formula & symmetry & case & functional & remark & result \\
\hline
gaseous BEt & - & name: ethylboron & PBE0-D3(BJ)//ωB97X-D3(BJ) & not checked against measurements & adiabatic IE with rearrangement upon ionization 8.15 eV \\
Rh(111) with adsorbed BHCl & - & - & optB88-vdW//rev-vdW-DF2 & the same calculation in rev-vdW-DF2 missed its lab check & formation energy w.r.t. BH$_3$(g) + HCl(g) + H$_2$(g) -2.38 eV \\
low quartz (SiO$_2$) & - & nearest-neighbor H$_\text{i}$–Mg$_\text{Si}$ pair, spin-polarized, total moment 1 μB at charge state 0 and 0 μB at charge state -1 & HISS & - & mass-weighted displacement ΔQ between charge states 0 and -1 4.27 amu^½ Å; largest atomic displacement between the 0 and -1 charge states 0.65 angstrom \\
CaPtCd & Pnma & r2SCAN structure, axes b < a < c & LAK & - & Sharvin conductance per unit area through the (111) plane 0.435 ×10¹⁵ S/m² \\
the aqueous cleavage of the Si-H bond of Si(SiH3)(OH)2-H (a cluster model of silicon) by F⁻ & - & 3 further explicit waters, etchant at 1 mol/L, an alternative to the lowest path found, associative path & ωB97M-V/SMD//B3LYP-D4 & this method missed its lab check & largest free energy barrier at 25 °C measured from the reactants or any preceding minimum 71.5 kJ/mol \\
H-terminated Si(100)-(2×1), one H per dimer atom & - & etch step (*Si)2(*SiH)SiH + H2O(g) + H2O(g) → (*Si)2SiH(OH) + *SiH2 + H2O(g) (H2O breaking the Si-Si dimer bond, with a second H2O as the proton's relay), 1.18 nm² surface cell & r2SCAN+rVV10 & not checked against measurements & co-adsorption energy of both molecules before reaction (negative if bound) -0.57 eV; reaction energy from the separated reactants to the separated products -0.79 eV; minimum ΔE$_{rxn}$ over the sites sampled (separated reactants → separated products) -0.84 eV; reaction energy before product desorption, relative to the separated reactants -1.11 eV; energy to desorb the gaseous product 0.32 eV \\
otherwise H-passivated Ge(110) surface & - & reaction Si2H6(g) → Si2H5* + H* (dissociative adsorption) at two bonded surface atoms (bare Ge and bare Ge), 1.36 nm² surface cell & rev-vdW-DF2//r2SCAN+rVV10 & not checked against measurements & adsorption energy before reaction (negative if bound) -0.38 eV; reaction energy with the separated reactants as the zero of energy, to the product -1.27 eV \\
two-atom system of uncharged Rb and La in free space & - & lowest-energy spin-unrestricted solution found & scalar-relativistic r2SCAN & - & expectation value of the total spin-squared operator S² at r = 0.8 Å 0.00; expectation value of the total spin-squared operator S² at r = 0.9 Å 0.00; expectation value of the total spin-squared operator S² at r = 1 Å 2.01; expectation value of the total spin-squared operator S² at r = 1.1 Å 2.02; expectation value of the total spin-squared operator S² at r = 1.2 Å 6.01; expectation value of the total spin-squared operator S² at r = 1.3 Å 6.24 \\
gas-phase reaction [AlMe2(SMe)]2 → 2 AlMe2(SMe) & - & - & a collision-limit estimate on CCSD(T)//PBE0-D3(BJ) & not checked against measurements & log10 of an upper bound on the high-pressure rate constant in s⁻¹ at 200 °C 2.1; log10 of an upper bound on the high-pressure rate constant in s⁻¹ at 300 °C 5.4; log10 of an upper bound on the high-pressure rate constant in s⁻¹ at 400 °C 7.7 \\
interstitial C at the Σ11 (113)[1-10] symmetric tilt grain boundary in fluorite CoSi2 & - & boundary loaded with 1.07 solute atoms per nm² & DFT (r2SCAN) & - & nearest-neighbor C-Si distance (shortest) 1.88 angstrom; nearest-neighbor C-Co distance (shortest) 2.10 angstrom; change in grain boundary normal expansion with respect to the clean boundary 0.06 angstrom \\
Cu (111), bare & - & reaction Hf(NEtMe)4 → Hf(NEtMe)3* + NEtMe* (Hf(NEtMe)4 = tetrakis(ethylmethylamido)hafnium) at a full inhibitor layer of ethanol (bound by EtOH → C2H5O* + ½ H2; 4.7 per nm²), less one molecule per cell,, 1.48 nm² supercell, gas pressure 10 Pa & transition-state theory on rev-vdW-DF2//r2SCAN+rVV10 & not checked against measurements; a product has no bond to the surface, and might desorb; from a constrained structure, not a true saddle; includes a rearrangement of the surface; the inhibitors move aside, over an unknown barrier; with estimated vibrations & decadic logarithm of the reverse reaction rate constant, k in s⁻¹, at 250 °C 1.9 \\
Zn(hfac) adsorbed on Ir(111) & - & hfac: hexafluoroacetylacetonate & r2SCAN+rVV10//rev-vdW-DF2 & the same calculation in rev-vdW-DF2 missed its lab check & ΔE$_{form}$, energy zero set by solid Zn and H$_2$O, CH$_4$, HF and H$_2$ gases 7.82 eV \\
F substituting for O in a stack of amorphous Ta$_2$O$_5$ sandwiched between TiN(001) electrodes & - & d = 2.0 Å from the electrode's outermost plane, interface 1, 2 Ta + 1 Ti coordination, 8.6×10¹³ cm^-2 & DFT (r2SCAN) & one site in one model; includes another atom's leaving its site; includes a wider rearrangement of the stack; not checked against measurements & formation energy at the metal gate Fermi level, chemical potentials from F$_2$ and O$_2$ molecules 0.75 eV \\
interstitial H in a-InGaZnO$_4$ cooled at a rate of 270 K ps⁻¹ & - & 168-atom cell, configuration 8, Fermi energy at the conduction band edge, ½H$_2$ reference & DD-PBE0 & a learned potential made the glass; the activation energy is too high, to judge by measurements; the highest saddle's energy is only estimated & sum of the lowest formation energy and the long-range migration barrier, charge +1 0.70 eV \\
bare Mo(110) versus amorphous Si3N4 with 4.3 NH2 and 4.3 NH per nm² & - & initial uptake of Mo(C6H6)2 after the inhibitor aniline (100 Pa; a full layer wherever it stays), precursor at 10 Pa & transition-state theory on rev-vdW-DF2//r2SCAN+rVV10 (no better than guessing on published processes) & this method missed its lab check on sticking probabilities; first steps on ideal surfaces, not a film's selectivity; one patch of a glass that a learned potential made; the limits are for a further step that takes 1 s or no time; the slab has a lower form; this approach missed its lab check on selectivity; uptake on Mo(110) is rough; uptake on Si3N4 may be too low & lower limit of the common logarithm of the Mo(110)-to-Si$_3$N$_4$ uptake-rate ratio at 150 °C -1.9; lower limit of the common logarithm of the Mo(110)-to-Si$_3$N$_4$ uptake-rate ratio at 250 °C -1.5; lower limit of the common logarithm of the Mo(110)-to-Si$_3$N$_4$ uptake-rate ratio at 350 °C -1.2; upper bound for the uptake rate on Mo(110) relative to that on Si$_3$N$_4$, as log10, at 150 °C 1.7; upper bound for the uptake rate on Mo(110) relative to that on Si$_3$N$_4$, as log10, at 250 °C 1.3; upper bound for the uptake rate on Mo(110) relative to that on Si$_3$N$_4$, as log10, at 350 °C 1.0 \\
gas-phase dissociative electron attachment e⁻ + Te(NMe2) → Te + NMe2⁻ & - & - & CCSD(T)//ωB97X-D3(BJ) & not checked against measurements & thermodynamic threshold (T = 0 K) 1.34 eV \\
sinoite (Si$_2$N$_2$O) & - & nearest-neighbor H$_\text{i}$–V$_\text{N}$ pair, charge -1, spin 1/2, about C1 symmetry, nucleus: Si with 1 O at 1.65 Å, 2 N at 1.75 to 1.77 Å and 1 Si at 2.52 Å, 3.11 Å from the atom with the most spin & hybrid DFT (HSE06) & this charge is never the stable one; the isotropic part lacks core polarization & eigenvalue of A(²⁹Si) closest to zero -358 MHz; median-magnitude eigenvalue of A(²⁹Si) -359 MHz; ²⁹Si principal hyperfine coupling constant of largest magnitude -414 MHz \\
gas-phase conversion of Ru(dmbd)(CO)$_2$ into RuH(dmbd)Cl(CO)$_2$ through oxidative addition of HCl & - & dmbd: 2,3-dimethylbutadiene & transition-state theory with Eckart tunneling on r2SCAN-D4//ωB97X-D3(BJ) & the same calculation in ωB97M-V missed its lab check on rates; part of the path wasn't followed, so the barrier may be higher; one step's saddle wasn't found in DFT; overstated, as the saddle lies below the reactants; may be far slower at low pressure & log10 k$_{HPL}$ at 100 °C (k in cm³/molecule/s) -9.6; log10 k$_{HPL}$ at 200 °C (k in cm³/molecule/s) -10.2; log10 k$_{HPL}$ at 300 °C (k in cm³/molecule/s) -10.7; log10 k$_{HPL}$ at 400 °C (k in cm³/molecule/s) -11.1 \\
interstitial H near the a-Hf$_{0.5}$Zr$_{0.5}$O$_2$/a-SiO$_2$ interface & - & distance to interface 1 = 0.1 Å, in a-Hf$_{0.5}$Zr$_{0.5}$O$_2$, CN(O) = 1 at q = +1, CN(Hf) = 1 at q = -1 & TASK & one site in one model; includes a wider rearrangement of the stack; not converged with the cell's size; its depth differs with its charge; the same calculation in HSE06 missed its lab check & ε(+1/-1) − E$_{VBM}$, a-Hf$_{0.5}$Zr$_{0.5}$O$_2$ 3.17 eV \\
Si0.5Ge0.5(100)-(2×1), with one H on each dimer atom, then modified (H replaced by F: 3.3 per nm²) & - & recoil ejection of SiF from the surface, kick along the outward normal to the group SiF as a whole, which has 3 Si-Ge bonds to the surface and whose Si lies 1.52 Å below the highest atom, 1.22 nm² cell at 0 K, one trajectory after a recoil of 7.502 eV & r2SCAN molecular dynamics & - & max. displacement in the slab as the SiF group gets clear 1.35 angstrom \\
Br in place of one Si atom 0.4 Å below the Sc-terminated ScSi(010) surface & - & axes c < a < b, Br relaxes off the site & rev-vdW-DF2 & - & vertical position of Br above the clean surface's outermost atoms 1.45 angstrom; distance of Br from the ideal lattice position 1.85 angstrom; minimum Br–Sc interatomic distance 2.99 angstrom; Bader charge on Br -0.83 e; max. host atom displacement 0.09 angstrom \\
CaAl2Ge2 & P-3m1 & r2SCAN structure & r2SCAN+SOC & its Fermi surface is small, so slight doping could change this greatly & average carrier speed at the Fermi level 3.73 ×10⁵ m/s \\
dissociative electron attachment to gas-phase CrO yielding O⁻ and Cr & - & - & r2SCAN-D4//ωB97X-D3(BJ) & not checked against measurements & thermodynamic threshold (T = 0 K) 3.18 eV \\
a free-standing (001) film of 4 cation layers cut from polar orthorhombic (Pca21) ZrO2 & - & polar axis c, with 1 × (F⁻ added on the positive face and O replaced by F on the negative face) per 27 Å² cell & r2SCAN+rVV10 & not checked against measurements & average bond distance in metal layer 1 counting from the positively polarised surface 2.075 angstrom; average bond distance in metal layer 2 counting from the positively polarised surface 2.157 angstrom; average bond distance in metal layer 3 counting from the positively polarised surface 2.148 angstrom; average bond distance in metal layer 4 counting from the positively polarised surface 2.101 angstrom \\
clean Cu$_2$O(111) surface & - & ordered monolayer of the amine C6H7N (R-NH2 → RNH2*, R = phenyl), molecular coverage 4.84 nm⁻², 3 per periodic cell & rev-vdW-DF2 & a non-stoichiometric surface may be more stable; not every molecule is bonded to the surface; includes a rearrangement of the surface & average number of bonds to the surface 0.67 per molecule; mean molecule–substrate nitrogen–copper bond distance 1.96 angstrom \\
tmm adsorbed on Ru/Si-terminated CsCl-type RuSi(110) & - & tmm: trimethylenemethane & optB88-vdW//rev-vdW-DF2 & the same calculation in rev-vdW-DF2 missed its lab check & E$_{form}$ using CH$_4$ gas and H$_2$ gas as references 3.41 eV \\
Mo (110), bare & - & reaction [C6H17N2Si]* + MoO2(acac)2 → acac* + [C6H17N2Si]MoO2(acac)* (MoO2(acac)2 = bis(acetylacetonato)dioxomolybdenum) at a full inhibitor layer of bis(dimethylamino)dimethylsilane (bound by SiMe2(NMe2)2 → SiC6H17N2* + ½ H2; 2.0 per nm²), 1.54 nm² supercell & rev-vdW-DF2//r2SCAN+rVV10 & not checked against measurements; from a constrained structure, not a true saddle; the adsorbed precursor is ionized, so this holds only at about one per cell & activation energy from the adsorbed state 4.01 eV \\
gaseous ethanethiol (EtSH) & - & C atom (bonded to 3 H and C), molecule in isolation & r2SCAN ΔSCF on r2SCAN+rVV10 geometries & - & C 1s core-electron binding energy (CEBE) relative to vacuum after calibration to a single measured line 290.90 eV; E$_B$(C 1s) − E$_B$(C 1s of C bonded to 4 H in gas-phase CH$_4$) 0.06 eV; C 1s BE shift, initial-state part (reference: C bonded to 4 H in gas-phase CH$_4$) 0.60 eV; final-state component ΔE$_{final}$ of the C 1s shift from C bonded to 4 H in CH$_4$ gas -0.54 eV \\
electron-impact ion-pair formation from gas-phase POBr$_3$ giving PBr$_3$⁺ and O⁻ & - & - & r2SCAN-D4//ωB97X-D3(BJ) & not checked against measurements & thermodynamic threshold (T = 0 K) 12.82 eV \\
gas-phase formation of SiH$_3$I and HN(CH$_3$)$_2$ from SiH$_3$N(CH$_3$)$_2$ and HI by protonolysis & - & - & PBE0-D3(BJ)//ωB97X-D3(BJ) & - & enthalpy change from reactants to products at 298 K -34.3 kJ/mol \\
the Σ73 (830)[001] symmetric tilt grain boundary in fcc Al & - & - & PBEsol + Landauer transport & the same calculation in r2SCAN missed its lab check & Sharvin-corrected specific resistance 0.324 fΩ m²; mean electron reflectance 32.9 %; Landauer conductance divided by cross-sectional area 1.015 ×10¹⁵ S/m² \\
amorphous Ga-Zn oxide (Ga:Zn = 1:1) & - & Ga atom (bonded to 4 O; 3.97 Å from the defect) at an O vacancy holding two H (charge +2; as one H on metal and a hydroxyl; the missing O was bonded to 2 Ga and 1 Zn; nearest metals Ga at 1.7 Å, Ga at 2.1 Å, Zn at 2.2 Å, Zn at 3.3 Å and Zn at 3.5 Å) & DFT (r2SCAN) & not checked against measurements; a learned potential made the glass; without the cell's charged background, about 0.2 eV higher per unit of positive charge; with the core hole its sign may differ & Ga 1s XPS binding energy shift (initial-state approximation) referenced to the mean of all Ga sites in the defect-free film 0.05 eV; initial-state Ga 1s core-level binding energy shift relative to the same atom in the defect-free structure -0.04 eV \\